crystal; symmetry; case; method; quantum efficiency at 193 nm [%]
aluminum nitride (AlN); Pbam; -; a photodiode's simulation (drift-diffusion, with HSE06's gap and AMSET on r2SCAN's bands); 100
Al1 Ga3 O6; R-3; wavelength: 193, thickness: 1200, diameter: 40, bias: 3, gap: HSE06, bands: semilocal; a photodiode's simulation (drift-diffusion, with HSE06's gap and AMSET on r2SCAN's bands); 100